- SrGeBr6 (Fm-3m): HISS calculated band gap 1.88 eV
- MgTlO6I (P312), at 12 GPa: HSE calculated band gap 2.63 eV
- rhombohedral Zn2Be3Te5 (R3m, rhombohedral): HSE calculated band gap 2.53 eV
- trigonal SnMg2S3 (P-3m1, trigonal): HSE calculated band gap 1.51 eV
- ScTlGeBr6 (P312): GLLB-SC calculated band gap 4.23 eV
- N2O (Pnma), at 4 GPa: rVV10 calculated band gap 5.32 eV
- monoclinic ordered Bi2AsSe1.5S0.5 (Cm, monoclinic): HISS calculated band gap 0.76 eV
- YNb3Al8 (R3m): HSE calculated band gap 0.00 eV
- RuP (Cmcm): HSE calculated band gap 0.00 eV
- tetragonal ordered Mg0.2Cd0.8Te (I-4m2, tetragonal), (001) plane strained biaxially by -3%: r2SCANh calculated band gap 1.95 eV
- monoclinic ordered GeTe0.5SSe0.5 (Cm, monoclinic): rVV10 calculated band gap 0.40 eV
- B2Al2PAs3 (Cm): HSE calculated band gap 1.07 eV
- monoclinic In2Cu2MgS5 (Cm, monoclinic), (010) plane strained biaxially by +3%: HSE03 calculated band gap 0.89 eV
- rhombohedral bismuth trisulfide (R-3c, rhombohedral): DD-PBE0 calculated band gap 1.65 eV; vs experiment: Bi2S3 (Pnma): band gap 1.3 eV (298 K)
- hexagonal Mo3V3Ge2Si (P-62m, hexagonal): HSE12s calculated band gap 0.00 eV
- Ba3Pt3Al2ZnIn3 (Cm): HSE calculated band gap 0.00 eV
- tetragonal Tl2CdCl2 (I4/mmm, tetragonal): mBJ calculated band gap 1.98 eV
- monoclinic elemental chlorine (P2_1/c, monoclinic), at p = 3 GPa: GW (G0W0@r2SCAN) calculated band gap 4.39 eV
- orthorhombic Bi2Sc3Se (Immm, orthorhombic): HSE calculated band gap 0.00 eV
- monoclinic ordered Sn0.25Si0.75 (Cm, monoclinic): HSE calculated band gap 0.65 eV
- InGaBP3 (P63mc): sX-LDA calculated band gap 0.24 eV
- cubic Sn3Rh4Nb4Sb (P-43m, cubic): LDA calculated band gap 0.00 eV
- tetragonal ordered Cs0.5Rb0.5LiTe (P4mm, tetragonal), lattice parameters set to CsRbLi2Se2 values: r2SCAN+D3(BJ)-ATM calculated band gap 2.43 eV
- Bi2O2S (P-3m1), +2% biaxial strain in the (0001) plane: AM05 calculated band gap 1.58 eV
- orthorhombic NiAuY (Imma, orthorhombic): GGA-PBEsol calculated band gap 0.00 eV
- orthorhombic GaCd2NaSe2S2 (Fmm2, orthorhombic): DD-r2SCANH calculated band gap 2.96 eV
- trigonal Mn2SrSb2 (P-3m1, trigonal), (0001) plane strained biaxially by +1%: r²SCAN (remark: not the ground state; doubtful: it relaxed to a cell whose proportions differ from the given one's by over 8%) calculated band gap 0.00 eV
- monoclinic ordered Cs0.5Rb0.5AuTeSe2 (C2, monoclinic), -0.5% axial strain in the [100] direction: r²SCAN (remark: doubtful: two programs disagree under PBEsol) calculated band gap 1.33 eV
- CdIn4P4Se (R3m): HSE calculated band gap 1.23 eV
- MgHg4STe4 (I-4m2), -0.75% biaxial strain in the (001) plane: HSE calculated band gap 0.48 eV
- ZnGa2PbN4 (Pmm2): HSE calculated band gap 0.40 eV
- tetragonal VTi2Si2 (P4/mbm, tetragonal), -1% axial strain in the [110] direction: HSE calculated band gap 0.00 eV